{"formula": "hexagonal ordered In₀.₅Ga₀.₅S", "sg": "#187", "case": "uniaxial strain ∥ [11̄00]: -1.5%", "xc": "PBE+D3(BJ)", "atomic volume [A^3/atom]": 23.7}
{"formula": "rhombohedral CaLaSn₂O₆ (calcium lanthanum tin oxide)", "sg": "#155", "xc": "DFT (PBE)", "atomic volume [A^3/atom]": 14.3}
{"formula": "tetragonal ScNbO₄ (scandium niobium oxide)", "sg": "#115", "xc": "DFT (PBEsol)", "atomic volume [A^3/atom]": 10.4}
{"formula": "monoclinic TaRuO₄ (tantalum ruthenium oxide)", "sg": "#14", "case": "uniaxial strain ∥ [001]: +2.4%", "xc": "DFT (PBEsol)", "atomic volume [A^3/atom]": 10.1}